DFT (LDA) predicts that a sheet of HfVS2Se2 has a vacuum work function of 5.7 eV. DFT (LDA) predicts that Al substituting for Sn (site 2 of 4) in a sheet of HfSn4SSe9 (12.5% Al) (remark: doubtful) has a vacuum work function of 6.2 eV. DFT (r2SCAN) gives AlCu₃Ti₂(010) surface [Cmmm] (slab thickness = 6.3 Å) a vacuum work function of 4.0 eV. MS-PBEl predicts that a slab cut parallel to the (112̄0) plane of aluminum diboride (AlB₂) (film thickness ~8 Å) has a vacuum work function of 4.8 eV.